Computed values

[HSE] WSeS (P-6m2, no. 187), vacancy on the S sublattice (V(S)): acceptor ionization energy (0/−) = 0.98 eV, E_CBM - E(0/−) = 0.20 eV
[r2SCAN with HSE06 band edges] Be2Si2AsP3 (C2), V on Be's site, in the growth that favours it most (remark: further charges may be stable): energy of defect formation with the Fermi level at the gap centre = 1.69 eV
[r2SCAN with HSE06 band edges] Ti3O3N2 (Cm, no. 8), C dopant on a N site (C(N)), site 2a at 0.56 0 0.36 (remark: further charges may be stable): E(3+/−) - E_VBM = 1.66 eV, E_CBM - E(3+/−) = 1.32 eV
[HSE] MgZnTe (Mg fraction 0.114) (P63mc, no. 186), random solid solution: calculated electronic band gap = 2.40 eV
[r2SCAN with HSE06 band edges] MgAs2 (I4122, no. 98), Te dopant on an As site (Te(As)), in the growth that favours it most: formation energy at the VBM for charge state +1 = 0.25 eV, formation energy at the VBM for charge state 0 = 1.61 eV, formation energy at the VBM for charge state -1 = 3.11 eV, formation energy at the VBM for charge state -2 = 5.14 eV, formation energy at the VBM for charge state -3 = 6.89 eV
[r2SCAN with HSE06 band edges] Li4TaNb3O12 (R3), Mg on Li's site, site 3a at 0 0 0.5, in the growth that favours it most (remark: further charges may be stable): energy of defect formation with the Fermi level at the gap centre = -1.39 eV
[HSE] (001)-oriented Y3BiO7 surface (P-1, no. 2), top layer a half layer of Bi, then O, from the bulk band edges: conduction band minimum below the vacuum level = 3.34 eV
[r²SCAN] (10-11)-oriented CeNi2Al3 surface (P6/mmm, no. 191), top layer a half layer of Al, then Ni: surface energy γ = 1.76 J/m^2